DFT results

r²SCAN gives the (10-11) IrCo surface (R-3m) (slab thickness = 9.1 Å) (remark: doubtful: this method may have relaxed the cell to another structure than the given one) a density of states within about 0.2 eV of the Fermi level of 0.914 states/eV per atom, a spin polarisation near the Fermi level of -16.80 % and a largest spin moment on one atom of 2.180 μB. GGA-PBEsol predicts that Sr2BeP2 (Cmc2_1) has a lowest optical phonon at the zone centre (negative if imaginary) of 76.75 cm⁻¹. BLYP predicts that PbZn2CdSSe3 (Pmm2) has a formation energy of -0.71 eV/atom. MGGAC gives Zr2Rh2In (P4/mbm) a density of states within about 0.2 eV of the Fermi level of 0.636 states/eV per atom. PET-OMAD-S (machine-learned potential) predicts that the (0 0 1) Pt2Cu3 surface (P4_2/m) (slab thickness = 7.6 Å) has a surface energy of 1.96 J/m2. r²SCAN gives F substituting for O (6-fold site) in BaTi2Nb2O6 (Cmmm) (1 in 18) a substitution energy of -0.48 eV. GGA-PBEsol gives neutral selenium on the tellurium site in Y8SiTe3Se3 (R-3m) (30-atom simulation cell, with respect to the elemental phases) a formation energy of -0.86 eV. r2SCAN-L gives a neutral calcium vacancy (13-fold site) in Ca5In2 (C2/c) (calculated in a cell of 28 atoms) a density of states within about 0.4 eV of the Fermi level of 0.786 states/eV per atom. r²SCAN gives the (10-11) KRuO3 surface (R-3m) (slab thickness = 17.9 Å) a work function of 3.26 eV. MACE-MPA-0 (machine-learned potential) predicts that Sc5As4Se (Immm) (remark: without LO-TO splitting) has a highest zone-center phonon frequency of 243 cm-1. TASK gives a freestanding sheet of Bi2Se2Te (R3m) (1L nanosheet) a hole mass (harmonic mean over directions) of 0.468 m_e. GGA-PBEsol predicts that neutral tellurium on the cadmium site in CdZn3Se2Te2 (R3m) (32-atom simulation cell, with respect to the elemental phases) has a formation energy of 2.61 eV.